First-principles data

cubic ZnMg3Te4 [P-43m], (210) slab, Te termination above 2 Mg, from the bulk band edges | DFT-HSE06 | E_vac − E_VBM 6.31 eV
tetragonal BiTl3Cl6 [P42/m], (001) slab, 2 Cl termination above Tl3BiCl2, from the bulk band edges | r²SCAN+rVV10 | E_vac − E_VBM 7.01 eV
Ca3MgO4 [Pmmm], (102) surface, ending in Ca3MgO4 over Ca3MgO4, from the bulk band edges | DFT-r2SCAN | E_vac − E_VBM 4.47 eV
tetragonal TiHfO4 [I-4m2], (101) slab, O termination above Ti, from the bulk band edges | DFT-HSE06 | E_vac − E_VBM 8.72 eV
rock-salt MgO, (110) slab, MgO termination above MgO, from the bulk band edges | DFT-HSE06 | E_vac − E_VBM 6.41 eV; vs experimental value: MgO (Fm-3m): ionisation energy 6.7 eV (MIES)
Sr2CaBi2 [P-3m1], (0001) surface, ending in Sr over Bi, from the bulk band edges | DFT-HSE06 | E_vac − E_VBM 2.94 eV
tetragonal Al2Sr3O6 [I4/mmm], (001) slab, O termination above Sr, from the bulk band edges | DFT-r2SCAN | E_vac − E_VBM 3.65 eV
monoclinic NiP2O6 [C2/c], (110) slab, a half layer of Ni termination above Ni and O, from the bulk band edges | r²SCAN+U | E_vac − E_VBM 7.77 eV
tetragonal CuAg2PSe4 [I-4], (001) slab, Cu (out of AgCu) termination above 2 Se, from the bulk band edges | DFT-HSE06 | E_vac − E_VBM 5.52 eV
monoclinic Ir6Ba7O19 [C2/m], (201) slab, BaO termination above Ir, from the bulk band edges | DFT-HSE06 | E_vac − E_VBM 4.49 eV
SnSb2Te4 [R-3m], (10-14) surface, ending in half a plane of Sn over Te, from the bulk band edges | r²SCAN+rVV10 | E_vac − E_VBM 4.48 eV
triclinic Mo6NaCl13 [P-1], (001) slab, Cl termination above Na, from the bulk band edges | r²SCAN+U+rVV10 | E_vac − E_VBM 6.52 eV
vysotskite (PdS) [P42/m], (101) surface, ending in Pd over 2 S, from the bulk band edges | DFT-r2SCAN | E_vac − E_VBM 5.72 eV
tetragonal Sc2Sr3O6 [I4/mmm], (103) slab, Sr termination above 2 O, from the bulk band edges | DFT-r2SCAN | E_vac − E_VBM 3.48 eV
monoclinic HgAg2SiSe2S2 [C2], (100) slab, a half layer of Ag termination above Se, from the bulk band edges | DFT-HSE06 | E_vac − E_VBM 5.49 eV
KBiSe2 [R-3m], (10-14) surface, ending in Se over KBi, from the bulk band edges | DFT-HSE06 | E_vac − E_VBM 5.08 eV